LC-ωPBE predicts that a Si dangling bond (backed by two N and one O) near the interface of Si4O5N2 on Si(001) (1.9 Å into the amorphous Si4O5N2 from interface 1, total charge 0, reaction: Si• + H2 → Si-H + H) (remark: one path at one site in one model; not checked against measurements) has an energy of the initial state relative to the neutral dangling bond alone and H2 in the gas of 0.01 eV, an energy of the transition state relative to the neutral dangling bond alone and H2 in the gas of 0.65 eV, an energy of the final state relative to the neutral dangling bond alone and H2 in the gas of 0.37 eV and a reaction energy from separated reactants to separated products of 0.36 eV.
r2SCAN+rVV10 gives a threefold-coordinated Si with two O and one Si neighbours and an unpaired dangling bond, near the SiO2/Si(001) interface (model 2) (0.9 Å into the amorphous SiO2 from interface 1, total charge 0, reaction: Si• + H2 → Si-H + H) (remark: one path at one site in one model; the same calculation in HSE06 missed its lab check) an energy of the initial state relative to the neutral dangling bond alone and H2 in the gas of -0.12 eV, an energy of the transition state relative to the neutral dangling bond alone and H2 in the gas of 0.75 eV and a reaction energy from separated reactants to separated products of 0.89 eV.
RPBE predicts that a Si dangling bond (backed by three Si) near the interface of HfSiO4 on Si(001) (0.6 Å into the Si from interface 1, the upper (001) face of Si against HfSiO4, total charge 0, reaction: Si• + H2 → Si-H + H) (remark: one path at one site in one model; the released atom ends up bonded, not free; the same calculation in HSE06 missed its lab check) has an energy of the initial state relative to the neutral dangling bond alone and H2 in the gas of 0.38 eV, an energy of the transition state relative to the neutral dangling bond alone and H2 in the gas of 1.50 eV and a reaction energy from separated reactants to separated products of 1.34 eV.
HISS predicts that a Si dangling bond (backed by three C) near the interface of SiO2 on the polar faces of 4H-SiC (0.8 Å into the 4H-SiC from interface 1, the Si face, (0001), of 4H-SiC against SiO2, total charge 0, reaction: Si• + H2 → Si-H + H) (remark: one path at one site in one model; the released atom ends up bonded, not free; the same calculation in HSE06 missed its lab check) has an energy of the initial state relative to the neutral dangling bond alone and H2 in the gas of 0.08 eV, an energy of the transition state relative to the neutral dangling bond alone and H2 in the gas of 1.12 eV, an energy of the final state relative to the neutral dangling bond alone and H2 in the gas of -1.33 eV and a reaction energy from separated reactants to separated products of 0.81 eV.
HISS gives a •Ge≡Si3 dangling-bond center close to the SiO2/relaxed Si0.75Ge0.25(001) interface (0.5 Å into the Si0.75Ge0.25 from interface 2, total charge 0, reaction: Ge• + H2 → Ge-H + H) (remark: one path at one site in one model; the same calculation in HSE06 missed its lab check) an energy of the initial state relative to the neutral dangling bond alone and H2 in the gas of 0.01 eV, an energy of the transition state relative to the neutral dangling bond alone and H2 in the gas of 1.35 eV and a reaction energy from separated reactants to separated products of 1.31 eV.
r2SCAN+rVV10 gives an N dangling bond (backed by two Si and one Ga) near the interface of Si3N4 on the polar faces of Al0.25Ga0.75N (1.1 Å into the amorphous Si3N4 from interface 1, the metal face, (0001), of Al0.25Ga0.75N against Si3N4, total charge 0, reaction: N• + H2 → N-H + H) (remark: one path at one site in one model; the released atom ends up bonded, not free; not checked against measurements) an energy of the initial state relative to the neutral dangling bond alone and H2 in the gas of 1.71 eV, an energy of the final state relative to the neutral dangling bond alone and H2 in the gas of 0.01 eV and a reaction energy from separated reactants to separated products of 0.60 eV.
HSE predicts that a dangling bond on an As atom back-bonded to one As, one Ga and one In, near the interface between Al2O3 and In0.5Ga0.5As(001) terminated by As (1.4 Å into the In0.5Ga0.5As from interface 2, the lower As-terminated (001) face of In0.5Ga0.5As against Al2O3, total charge 0, reaction: As• + H2 → As-H + H) (remark: one path at one site in one model; the dangling bond's spin starts on another atom; the released atom ends up bonded, not free; not checked against measurements) has an energy of the initial state relative to the neutral dangling bond alone and H2 in the gas of -0.01 eV and a reaction energy from separated reactants to separated products of 1.56 eV.
HISS predicts that a threefold-coordinated In atom (two As neighbors, one O neighbor, one dangling bond) near the HfO2/In-terminated InAs(001) interface (0.3 Å into the InAs from interface 1, the upper cation-terminated (001) face of InAs against HfO2, total charge 0, reaction: In• + H2 → In-H + H) (remark: one path at one site in one model; the released atom ends up bonded, not free; not checked against measurements) has an energy of the initial state relative to the neutral dangling bond alone and H2 in the gas of 0.18 eV, an energy of the transition state relative to the neutral dangling bond alone and H2 in the gas of 1.66 eV, an energy of the final state relative to the neutral dangling bond alone and H2 in the gas of 1.30 eV and a reaction energy from separated reactants to separated products of 1.83 eV.
HSE predicts that three-coordinated Ge defect (2 × Ge, 1 × O neighbors) near the interface of Ge(001) with HfO2 (0.4 Å into the Ge from interface 2, the lower (001) face of Ge against HfO2, total charge 0, reaction: Ge• + H2 → Ge-H + H) (remark: one path at one site in one model; the released atom ends up bonded, not free; the start is hardly a minimum; not checked against measurements) has an energy of the initial state relative to the neutral dangling bond alone and H2 in the gas of 0.87 eV.
r2SCAN+rVV10 gives the •Ga≡N3 defect near the Al2SiO5/GaN(0001) interface (0.9 Å into the GaN from interface 1, the Ga face, (0001), of GaN against Al2SiO5, total charge 0, reaction: Ga• + H2 → Ga-H + H) (remark: one path at one site in one model; the released atom ends up bonded, not free; not checked against measurements) an energy of the initial state relative to the neutral dangling bond alone and H2 in the gas of 0.92 eV, an energy of the transition state relative to the neutral dangling bond alone and H2 in the gas of 1.53 eV and a reaction energy from separated reactants to separated products of 1.47 eV.
HISS gives an N dangling bond (backed by three Ga) near the interface of Al2O3 on GaN(0001) (1.1 Å into the GaN from interface 2, the N face, (000-1), of GaN against Al2O3, total charge 0, reaction: N• + H2 → N-H + H) (remark: one path at one site in one model; the start was held apart, and is no minimum; the released atom ends up bonded, not free; not checked against measurements) an energy of the initial state relative to the neutral dangling bond alone and H2 in the gas of 0.63 eV.
r²SCAN predicts that a Si dangling bond (backed by two Si and one Ge) near the interface of HfO2/SiO2 on Si0.5Ge0.5(001) strained to Si (0.5 Å into the Si0.5Ge0.5 from interface 1, the upper (001) face of Si0.5Ge0.5 against SiO2, total charge 0, reaction: Si• + H2 → Si-H + H) (remark: one path at one site in one model; the bonds that change differ from those named; the released atom ends up bonded, not free; the same calculation in HSE06 missed its lab check) has an energy of the initial state relative to the neutral dangling bond alone and H2 in the gas of -0.26 eV, an energy of the transition state relative to the neutral dangling bond alone and H2 in the gas of 1.19 eV, an energy of the final state relative to the neutral dangling bond alone and H2 in the gas of -0.06 eV and a reaction energy from separated reactants to separated products of 1.20 eV.
r2SCAN+rVV10 predicts that a near-interface Ge dangling-bond defect backed by one Ge and two Si at SiO2 on relaxed Si0.25Ge0.75(001) (1.4 Å into the Si0.25Ge0.75 from interface 1, total charge 0, reaction: Ge• + H2 → Ge-H + H) (remark: one path at one site in one model; the released atom ends up bonded, not free; the same calculation in HSE06 missed its lab check) has an energy of the initial state relative to the neutral dangling bond alone and H2 in the gas of 0.05 eV, an energy of the transition state relative to the neutral dangling bond alone and H2 in the gas of 1.39 eV, an energy of the final state relative to the neutral dangling bond alone and H2 in the gas of 0.28 eV and a reaction energy from separated reactants to separated products of 1.53 eV.
HISS predicts that a Si dangling bond (backed by three Si, a centre of the Pb family) near the interface of Si(001)/Si2N2O interface (0.8 Å into the Si from interface 1, total charge 0, reaction: Si• + H2 → Si-H + H) (remark: one path at one site in one model; the released atom ends up bonded, not free; an end point may not be fully relaxed; the same calculation in HSE06 missed its lab check) has an energy of the initial state relative to the neutral dangling bond alone and H2 in the gas of 0.38 eV, an energy of the transition state relative to the neutral dangling bond alone and H2 in the gas of 1.31 eV and a reaction energy from separated reactants to separated products of 1.21 eV.
LC-ωPBE predicts that an N dangling bond (backed by two Al and one Ga) near the interface of SiO2 on the polar faces of Al0.25Ga0.75N (0.8 Å into the Al0.25Ga0.75N from interface 2, the N face, (000-1), of Al0.25Ga0.75N against SiO2, total charge 0, reaction: N• + H2 → N-H + H) (remark: one path at one site in one model; not checked against measurements) has an energy of the initial state relative to the neutral dangling bond alone and H2 in the gas of 0.65 eV, an energy of the transition state relative to the neutral dangling bond alone and H2 in the gas of 0.80 eV, an energy of the final state relative to the neutral dangling bond alone and H2 in the gas of -0.01 eV and a reaction energy from separated reactants to separated products of -0.39 eV.
RPBE predicts that an N dangling bond (backed by two Si) near the interface of Si3N4 on the polar faces of GaN (2.4 Å into the amorphous Si3N4 from interface 2, the N face, (000-1), of GaN against Si3N4, total charge 0, reaction: N• + H2 → N-H + H) (remark: one path at one site in one model; the released atom ends up bonded, not free; not checked against measurements) has an energy of the initial state relative to the neutral dangling bond alone and H2 in the gas of 0.81 eV, an energy of the transition state relative to the neutral dangling bond alone and H2 in the gas of 1.66 eV and a reaction energy from separated reactants to separated products of 0.72 eV.